Calculated properties

formula  symmetry  case  functional  remark  result
Li2Ni2H3  Cmmm  -  r2SCAN  -  density 4.41 g/cm³; states at Fermi level 0.136 per eV per atom
ZrSnTe3  R-3  -  HSE06  -  volume 34 Å³ per atom
As2Mg2Pb  P-3m1  -  HSE06 with spin-orbit coupling  -  excess of the least direct gap over the band gap by HSE06 with spin-orbit coupling 0.00 eV; narrowing of HSE06's band gap by spin-orbit coupling 0.40 eV
RbKFe2Si2O8  P21  -  r2SCAN+U+rVV10  -  density 3.30 g/cm³
InK3P2  Ibam  -  HSE06  -  calculated least direct gap 1.66 eV
In4Bi3  I-43d  -  r2SCAN+rVV10  -  resistivity times mean free path 17.8 10⁻¹⁶ Ω m²; resistivity times mean free path, along the best axis 17.8 10⁻¹⁶ Ω m²; resistivity times mean free path, along the worst axis 17.8 10⁻¹⁶ Ω m²; spin polarisation of the current, negative for the minority spin 0.00 %
B6Co20CrTa2  Fm-3m  -  r2SCAN  the magnetic order is undecided  largest atomic moment 2.92 μB; magnetisation 0.73 T; size of the spin polarisation at Fermi level 38 %; lead of parallel spins over the best other order -1 meV per magnetic atom
In2RbSe3TeTl  C2  -  r2SCAN+rVV10  -  density 6.07 g/cm³; energy above competing phases 17 meV/atom; cohesive energy 3.21 eV/atom
gamma-bismuth triborate  P2_1/c  -  MPB, on r2SCAN with the gap of HSE06  -  shortest wavelength at which a waveguide's dispersion is anomalous 582 nm
Li2Cd3GeTe3Se2S  P1  -  ensemble Monte Carlo (on r2SCAN's valleys corrected by HSE06)  -  fall of the electrons' velocity between the field of its maximum and twice that field 14 %; maximum drift velocity of electrons 0.97 10⁷ cm/s; field at which electrons reach 90% of their maximum velocity 73 kV/cm; electron mobility along the field by Monte Carlo 170 cm²/(V s); mean energy of electrons at 100 kV/cm 0.165 eV; mean velocity of electrons over their first 50 nm at 100 kV/cm 1.03 10⁷ cm/s
Fe2SSe3(010) surface  Pmn2_1  no spin  r2SCAN+rVV10  -  surface energy 1.6 J/m²
Ge3O8Pt  Cmmm  temperature: 300  Boltzmann equation in PET-MAD, on a structure that the potential relaxed and DFT didn't  -  share of the lattice thermal conductivity that is tunnelling between modes at 300 K by the Boltzmann equation in a learned potential 0.99 %; share of the heat-carrying phonons' scattering that is by four-phonon collisions at 300 K by the Boltzmann equation in a learned potential 3.9 %; free path beyond which half of the heat is carried at 300 K by the Boltzmann equation in a learned potential 72.8 nm; lattice thermal conductivity along a at 300 K by the Boltzmann equation in a learned potential 26.22 W/(m K); lattice thermal conductivity along b at 300 K by the Boltzmann equation in a learned potential 27.98 W/(m K); lattice thermal conductivity along c at 300 K by the Boltzmann equation in a learned potential 44.67 W/(m K)